Computed values

Ta3Al2N in P4132, interstitial Si
functional: r2SCAN meta-GGA
remark: with one N atom pushed out of its site
E_bind (single Si interstitial): -4.79 eV
relaxation volume of one Si interstitial: 24.1 Å³

Ru2Ge3 in P-4c2, interstitial Si
functional: r2SCAN meta-GGA
remark: may include the filling of a band
E_bind (single Si interstitial): -2.83 eV

Sc₂GeN in P6₃/mmc, Si interstitial (Siᵢ)
functional: DFT (PBEsol)
E_bind (single Si interstitial): -0.76 eV
relaxation volume of one Si interstitial: 12.4 Å³
net cell magnetic moment change ΔM for one added Si atom: 0.00 μB

Y₅Zr₃N₈ in R3̄m, Si interstitial (Siᵢ)
functional: r2SCAN meta-GGA
remark: with one N atom pushed out of its site
E_bind (single Si interstitial): -5.59 eV
relaxation volume of one Si interstitial: 27.1 Å³

Y₄CoGa₁₂ in Im3̄m, Si interstitial (Siᵢ)
functional: r2SCAN meta-GGA
remark: with the framework broken
E_bind (single Si interstitial): -1.45 eV

Hg₂BeTe₃ in Cmc2₁, Si interstitial (Siᵢ)
functional: r²SCAN+rVV10
E_bind (single Si interstitial): -2.33 eV
relaxation volume of one Si interstitial: 24.2 Å³
net cell magnetic moment change ΔM for one added Si atom: 0.00 μB

ZnBe3O4 in I-42m, interstitial Si
functional: r2SCAN meta-GGA
E_bind (single Si interstitial): -7.69 eV
relaxation volume of one Si interstitial: 22.5 Å³
net cell magnetic moment change ΔM for one added Si atom: 0.00 μB

ZnTi₆N₄ in Cmcm, Si interstitial (Siᵢ)
functional: r2SCAN meta-GGA
remark: with one Zn atom pushed out of its site, with the framework broken
E_bind (single Si interstitial): -4.00 eV

HoY₃Fe₄Ge₈O₂₈ in P1, Si interstitial (Siᵢ)
functional: r²SCAN+U
remark: with the framework broken
E_bind (single Si interstitial): 2.23 eV

Hf₁₁N₁₂ in P1̄, Si interstitial (Siᵢ)
functional: r2SCAN meta-GGA
remark: with the framework broken
E_bind (single Si interstitial): -3.95 eV

Ti₂C in Fd3̄m, Si interstitial (Siᵢ)
functional: r2SCAN meta-GGA
E_bind (single Si interstitial): -0.77 eV
relaxation volume of one Si interstitial: 18.2 Å³
net cell magnetic moment change ΔM for one added Si atom: 0.00 μB

TiPt₆Ga in P4/mmm, Si interstitial (Siᵢ)
functional: r2SCAN meta-GGA
remark: with the framework broken
E_bind (single Si interstitial): -1.62 eV